In experiments on unstrained TeO2 (P41212), the refractive index is 2.35. We ran HSE06+BSE on TeO₂ (tellurium dioxide) (space group Fdd2, no. 43) (-1% [010] uniaxial strain) and found that its energy of the lowest bright exciton is 4.546 eV and its refractive index at 589 nm with excitons is 2.314.
We ran G0W0+BSE on CaN2Cl2 (space group C2/m) (+2.4% biaxial strain in the (001) plane, other dimensions held) and found that its energy of the lowest bright exciton is 7.816 eV and its refractive index at 589 nm with excitons is 1.539.
We ran HSE06+BSE on BN (space group P-6m2) (at 4.5 GPa) (remark: doubtful: the result may have an error that comes from the set-up or the analysis) and found that its energy of the lowest bright exciton is 5.201 eV.
When delafossite copper aluminum oxide (space group R3̄m, no. 166) (under biaxial strain of +3% in the (101̄0) plane, other dimensions fixed) is calculated with HSE06+BSE, the energy of the lowest bright exciton is 3.526 eV and the refractive index at 589 nm with excitons is 2.462.
When M'-YTaO4 (space group P2/c) (+1% biaxial strain in the (100) plane) is calculated with HSE06+BSE (remark: doubtful: the result may have an error that comes from the set-up or the analysis), the energy of the lowest bright exciton is 5.440 eV.
We ran G0W0+BSE on SbF₃ (antimony trifluoride) (space group Ama2, no. 40) (external pressure of 2 GPa) (remark: doubtful: the step to a band edge, which was taken from another method's bands, may not hold here) and found that its energy of the lowest bright exciton is 5.999 eV.
We ran HSE06+BSE on InMoO₄F (space group C2/m, no. 12) (+3% axial strain along [001] at fixed cross-section) and found that its energy of the lowest bright exciton is 3.791 eV and its refractive index at 589 nm with excitons is 1.807.
We ran G0W0+BSE on CaClI (space group C2/m, no. 12) (+1.5% [001] uniaxial strain) (remark: doubtful: the step to a band edge, which was taken from another method's bands, may not hold here) and found that its energy of the lowest bright exciton is 5.670 eV.
When HfSiO₄ (hafnium silicate) (space group I4₁/amd, no. 141) (under biaxial strain of +2% in the (100) plane, other dimensions fixed) is calculated with HSE06+BSE, the energy of the lowest bright exciton is 6.296 eV and the refractive index at 589 nm with excitons is 2.031.
Experimentally, Ta2O5 (phase not stated) has a refractive index of 2.24 (single crystal, at 514.5 nm). We ran HSE06+BSE on Ta₂O₅ (tantalum pentoxide) (space group C2/m, no. 12) and found that its energy of the lowest bright exciton is 3.614 eV and its refractive index at 589 nm with excitons is 2.166.
We ran HSE06+BSE on Ba₃V₂O₈ (barium orthovanadate) (space group R3̄m, no. 166) (+1.5% [11̄00] uniaxial strain) (remark: doubtful: the result may have an error that comes from the set-up or the analysis) and found that its energy of the lowest bright exciton is 4.005 eV.
We ran G0W0+BSE on SrCa₂F₆ (space group P3̄1m, no. 162) and found that its energy of the lowest bright exciton is 9.427 eV and its refractive index at 589 nm with excitons is 1.429.